DFT results

When a freestanding (101)-oriented tetragonal ZrO2 (P42/nmc) thin film with a thickness of 6 cation layers (indexed on a 3.6 × 3.6 × 5.2 Å cell, with 2 H2O taken up on each face, doped with 1 Ti for Zr per 45 Å² cell, dopants in the second cation layer) is calculated with LDA on r2SCAN+rVV10 geometries (remark: not checked against measurements), the E_sol vs. TiO2 (rutile, consumed) and ZrO2 (monoclinic, released) is -0.262 eV per Ti.

When a free-standing (110) film of 6 cation layers cut from rutile (P42/mnm) SnO2 (2×1 cell, bare, doped with 1 Ti for Sn per 43 Å² cell, dopants in the outermost cation layer) is calculated with r2SCAN+rVV10 (remark: not checked against measurements), the solution energy (taking up rutile TiO2 and giving off rutile SnO2) is -0.253 eV per Ti and the dopant-induced shift in the vacuum-level step ΔE_vac (dopant side minus far side) is -0.60 eV.

We ran LDA on r2SCAN+rVV10 geometries on an unsupported 6-cation-layer Hf0.5Zr0.5O2 (111) slab cleaved from the monoclinic P21/c phase (Hf and Zr in alternate planes, bare, doped with 1 Ti for Hf per 49 Å² cell, dopants in the second cation layer) (remark: not checked against measurements) and found that its E_sol vs. TiO2 (rutile, consumed) and HfO2 (monoclinic, released) is 0.118 eV per Ti and its dopant-induced shift in the vacuum-level step ΔE_vac (dopant side minus far side) is 0.12 eV.

We ran r2SCAN on r2SCAN+rVV10 geometries on a free-standing (010) slab of polar orthorhombic (Pca21) HfO2 with 6 cation layers (polar axis c, 2×1 cell, bare, doped with 1 Ti for Hf per 53 Å² cell, dopants in the second cation layer at the face with the higher vacuum level before doping) (remark: not checked against measurements) and found that its E_sol vs. TiO2 (rutile, consumed) and HfO2 (monoclinic, released) is -0.342 eV per Ti and its vacuum-level shift on doping at the face where the level was initially higher minus that at the face where it was initially lower is -0.15 eV.